## rutile SnO2 (P42/mnm), Nb on Sn's site next to Zn on Sn's site, charge 0, spin 1/2, about Cs symmetry, nucleus: Sn with 6 O at 2.01 to 2.14 Å, 2.14 Å from the atom with the most spin
DD-PBE0 on HSE06 geometries results
remark: the isotropic part lacks core polarization
Fermi contact term of the ¹¹⁹Sn hyperfine interaction: 139 MHz
anisotropic ¹¹⁹Sn hyperfine coupling constant b (A∥ = a + 2b): 5.41 MHz

## monoclinic HfO2 (P21/c), Mg on Hf's site next to Sn on Hf's site, charge -1, spin 1/2, about C1 symmetry, nucleus: Sn with 7 O at 2.04 to 2.36 Å, part of the defect, 2.21 Å from the atom with the most spin
HSE06 results
remark: this charge is never the stable one; the isotropic part lacks core polarization
Fermi contact term of the ¹¹⁹Sn hyperfine interaction: 117 MHz
anisotropic ¹¹⁹Sn hyperfine coupling constant b (A∥ = a + 2b): 4.64 MHz